Simulation summary

| formula | space group | case | functional | remark | result |
|---|---|---|---|---|---|
| InGaZnO$_4$ (amorphous, low density, 4.75 g/cm³) | - | Ga atom (neighbours O at 1.81, 1.83 and 1.94 Å; H at 1.58 Å; nearest metal Zn at 3.06 Å; 1.58 Å from the defect) at an O vacancy holding one H (charge -1; as H on metal; the missing O was bonded to 1 In, 1 Ga and 1 Zn; nearest metals Zn at 1.6 Å, Ga at 2.0 Å, In at 2.5 Å, Ga at 3.2 Å and Zn at 3.7 Å) | LAK on r2SCAN geometries | such values missed their lab check; a learned potential made the glass; metals trap two of the electrons, and in HSE06 such forms are almost never as stable as charge +1 | quadrupole coupling C_Q of ⁷¹Ga 22.5 MHz; field-gradient asymmetry η 0.55 |
| 4H-SiC | - | Pt$_{\mathrm{Si}}$, polytype 4H, site Si_h, q = +2, N$_{def}$ = 1E20 cm^-3, carrier scattering excluded, direction-averaged | HSE06 (partly with r2SCAN force constants) + T-matrix and Boltzmann transport | the same calculation in r2SCAN missed its lab check on dopants that give free carriers; the defect's scattering is probably a little low; from a small supercell, whose images affect the defect strongly | lattice thermal conductivity at 200 K 184 W/(m K); lattice thermal conductivity at 400 K 115 W/(m K); lattice thermal conductivity at 600 K 86.2 W/(m K) |
| Si | Fd-3m | in compression along [100], other stresses relaxed | r²SCAN | on a coarse k-mesh that may miss the band edges | band gap (at r2SCAN's highest stress) 0.00 eV |
| amorphous In-Ga-Zn oxide (In:Ga:Zn = 2:2:1) | - | O atom (bonded to 2 In, 1 Ga and 1 Zn; 3.88 Å from the defect) at interstitial H (charge +1; as a hydroxyl; nearest metals Ga at 2.3 Å, Ga at 2.5 Å, Ga at 2.6 Å, In at 2.7 Å and In at 3.5 Å) | LAK on r2SCAN geometries | such values missed their lab check; a learned potential made the glass; includes a lasting rearrangement of the glass | quadrupole coupling C_Q of ¹⁷O -2.71 MHz |
| a-InGaZnO (In:Ga:Zn = 3:2:1) | - | O vacancy (charge +1; the missing O was bonded to 1 In, 1 Ga and 2 Zn; nearest metals Ga at 1.9 Å, Zn at 2.2 Å, Zn at 2.2 Å, In at 2.4 Å and In at 3.5 Å) | LAK on r2SCAN geometries | not checked against measurements; a learned potential made the glass; it may ionize in a larger cell; this form is never the stable one in HSE06 | standard deviation of the whole ESR pattern from In, Ga and H hyperfine splittings 52.8 mT; standard deviation of the whole ESR pattern from In, Ga and H hyperfine splittings (without the nucleus that adds most) 16.0 mT; participation ratio of the spin (as a share of a cell of about 170 atoms) 0.043 |
| amorphous SiO$_2$ surface with an OH density of 4.1 nm⁻² | - | reaction O-[C3H9Si]* + AlMe3 → O-AlMe2* + [C3H9Si]Me (AlMe3 = trimethylaluminium) at a full inhibitor layer of (dimethylamino)trimethylsilane (bound by SiMe3(NMe2) + H* → SiC3H9* + C2H7N; 2.8 per nm²), simulation cell cross-section 1.45 nm² | ωB97M-V//r2SCAN+rVV10 | not checked against measurements; one patch of a glass that a learned potential made; the slab has a lower form | transition-state energy (relative to the separated reactants) 1.08 eV; activation barrier (from the adsorbed state) 1.70 eV; reaction energy (from the separated reactants to the adsorbed products) -0.86 eV; reaction energy (from the separated reactants to the separated products) -0.52 eV |
| Sr-doped, O-deficient anatase TiO$_2$ (1 Sr_Ti + 1 V_O in 12 f.u.) | - | most stable of the configurations tested, unstressed, P1 space group, axes in the ideal anatase setting with a ≤ b | DFT-LDA | the same calculation in PBEsol on the r2SCAN+rVV10 structure missed its lab check; the anatase cell is partly reconstructed | optical permittivity along a 6.01; optical permittivity along b 6.25; optical permittivity along c 5.64 |
| amorphous Si$_3$N$_4$ with surface densities of 4.3 NH$_2$ and 4.3 NH per nm² | - | reaction N-H* + AsH3 → N-AsH2* + H2, simulation cell cross-section 1.16 nm² | r2SCAN+rVV10 | this method missed its lab check on barriers; its edge-sharing tetrahedra may be unusually reactive; one patch of a glass that a learned potential made; the saddle covers only part of the step; the slab has a lower form | activation barrier (from the adsorbed state) 2.36 eV; transition-state energy (relative to the separated reactants) 1.96 eV |
| bare anatase TiO$_2$(101) | - | etch step *TiF2 + HF(g) → *TiF2-F + H (on 1 O) (HF splitting its H-F bond; once the site has reacted with 2 HF), 1.16 nm^2 surface supercell | r2SCAN+rVV10 | not checked against measurements | adsorption energy before reaction (negative if bound) -0.75 eV; reaction energy (from the separated reactants to the product) -0.45 eV |
| hydroxylated monoclinic HfO2(-111), with 2.3 terminal OH and 2.3 bridging OH per nm² | - | C atom (bonded to 2 N, and to Hf of the surface) of intact adsorbed 1,3-dimethylimidazol-2-ylidene, coverage 0.76 per nm² | PBEsol ΔSCF on r2SCAN+rVV10 geometries | not checked against measurements | core-level C 1s binding-energy shift (relative to C bonded to 2 N in gaseous IMe) 0.85 eV |
| a-InGaZnO (In:Ga:Zn = 1:3:6) | - | Zn atom (neighbours O at 1.83, 1.85 and 1.91 Å; nearest metal Zn at 3.07 Å; 2.56 Å from the defect) at an O vacancy (charge +2; the missing O was bonded to 1 Ga and 3 Zn; nearest metals Zn at 2.2 Å, Ga at 2.5 Å, Zn at 2.6 Å, Zn at 2.7 Å and Zn at 3.4 Å) | r2SCAN ΔSCF | not checked against measurements; a learned potential made the glass; without the cell's charged background, about 0.2 eV higher per unit of positive charge | core-level Zn 2p binding-energy shift (relative to its element's mean in the defect-free film) 0.63 eV |
| TaN(001)–amorphous HfO$_2$–TaN(001) junction with O added at an areal density of 4.8 nm⁻² | - | model's 27 Hf atoms bonded to seven O in the amorphous HfO2 in a stack | PBEsol on r2SCAN geometries | atoms' shifts narrowly missed their lab check; one small model of the interface; the stack has a lower, rebuilt form; the shift's zero is unsure by a few tenths of an eV; the frozen core made Hf's shifts 21% too large in test molecules | mean initial-state Hf 4f binding-energy shift (relative to the mean line 3 to 5.5 Å from the metal in the amorphous HfO2) 0.07 eV; lowest initial-state Hf 4f binding-energy shift (relative to the mean line 3 to 5.5 Å from the metal in the amorphous HfO2) -0.26 eV; highest initial-state Hf 4f binding-energy shift (relative to the mean line 3 to 5.5 Å from the metal in the amorphous HfO2) 0.50 eV |